Computed values

1. Cd2MgSe2Te [Immm], on the lattice of Pb2MgSe2Te: r2SCAN lowest optical phonon at the zone centre (negative if imaginary) -97.21 cm⁻¹